First-principles data

* hexagonal WC (P-6m2): r2SCAN+SOC density of states within about 0.2 eV of the Fermi energy 0.133 states/eV per atom
* MgTiCdGa (Pmmm), -1% biaxial strain in the (010) plane: DFT-HSE06 density of states within about 0.2 eV of the Fermi energy 0.306 states/eV per atom, mean Fermi speed 6.349 10⁵ m/s
* NbRu4Al3 (No. 65): LDA (VWN) density of states within about 0.2 eV of the Fermi energy 0.482 states/eV per atom
* Pt3Ag7 (No. 12), -0.75% equibiaxial strain in (001): DFT-r2SCAN density of states within about 0.2 eV of the Fermi energy 0.342 states/eV per atom, total energy per atom referenced to zero strain 1.070 meV atom⁻¹, average of the two in-plane principal stresses (tension taken as positive) -1.334 GPa